Si(100)-(2×1):H (one H per dimer atom), reaction Si-H* + TaCl5 → Si-TaCl4* + HCl (ligand exchange on a hydrogen-ended surface), simulation cell of area 1.18 nm² by HSE06-D3(BJ)//r2SCAN+rVV10 with a ωB97M-V cluster correction (remark: not checked against measurements) -> pre-reaction adsorption energy (negative = energetically favorable) -0.94 eV, net energy change from isolated reactants to isolated products 0.26 eV, reaction energy from isolated reactants to adsorbed products (before desorption) 0.13 eV, gaseous product desorption energy 0.12 eV